Simulation summary

We ran TASK on RbYF4 (P4/mmm) and found that its calculated band gap is 9.14 eV.
When ordered Mg₀.₂Cd₀.₂Hg₀.₆Te (R3m) is calculated with HISS, the calculated band gap is 0.86 eV.
We ran evGW0@r²SCAN on AgBSe₂ (Cc) (at 4 GPa) and found that its calculated band gap is 1.40 eV.
We ran RS-DDH on HfZr₂C₃ (P3m1) (-0.8% biaxial strain in the (0001) plane) and found that its calculated band gap is 0.72 eV.
When strontium carbonate (R3m) (+1.5% uniaxial strain along [0001], other dimensions held) is calculated with DFT-HSE06, the calculated band gap is 6.22 eV.
We ran DFT-PBEsol on CaZn₃Al (I4mm) and found that its calculated band gap is 0.00 eV.
We ran DFT-PBEsol on InTi₅ (P6̄m2) (at 10 GPa) and found that its calculated band gap is 0.00 eV.
When ordered Cd₀.₈Zn₀.₂Se₀.₂Te₀.₈ (R3m) is calculated with AM05, the calculated band gap is 0.52 eV.
When Cu₅Ge (R32) is calculated with r²SCAN+D3(BJ)-ATM, the calculated band gap is 0.00 eV.
We ran DFT-HSE06 on zircon-type BTaO₄ and found that its calculated band gap is 5.25 eV.
We ran DFT (LDA) on SrSnWO₆ (P312) and found that its calculated band gap is 2.49 eV.
We ran PBEsol+DMFT on Ni2AgSn (P63/mmc) and found that its calculated band gap is 0.00 eV.
When KNaZrCl₆ (I4̄) is calculated with DFT-PBEsol, the calculated band gap is 3.55 eV.
We ran r²SCAN+rVV10 on Zr₂Pt₂GaSb (I4̄2d) and found that its calculated band gap is 1.21 eV.
We ran HSE06+D3(BJ) on ordered GaTe₀.₂₅Se₀.₅S₀.₂₅ (Cm) and found that its calculated band gap is 1.53 eV.
We ran GW (G₀W₀@r²SCAN) on MgCdO2 (I-42d) (at 12 GPa) and found that its calculated band gap is 3.15 eV.
We ran GFN1-xTB (tight binding) on Ge₃Si₁₁ (R3m) (+2.4% uniaxial strain along [1-100], other dimensions held) and found that its calculated band gap is 0.37 eV.
We ran DFT-HSE06 on HfSi₂GeO₈ (Cmm2) and found that its calculated band gap is 4.70 eV.
When Hf₂NbGe (P4/mmm) is calculated with MS-B86bl, the calculated band gap is 0.00 eV.
We ran DFT-HSE06 on ordered MoGe₀.₅Si₁.₅ (Pmm2) (on the lattice of Ti2GeSi3) and found that its calculated band gap is 0.00 eV.
When Ge6SiC (P3m1) (+1.5% biaxial strain in the (0001) plane) is calculated with DFT-HSE06, the calculated band gap is 0.00 eV.
We ran DD-r²SCANH on GeBi₂Te₄ (R3̄m) and found that its calculated band gap is 0.91 eV. In experiments on it, the band gap is 0.2 eV (0 K).
We ran DFT-HSE06 on ScInSb₂S₆ (R3m) (-3% biaxial strain in the (0001) plane) and found that its calculated band gap is 0.80 eV.
We ran HSEsol+SOC on ordered Ba₀.₅Ca₀.₅IrGe₃ (Amm2) (at 6 GPa) and found that its calculated band gap is 0.00 eV.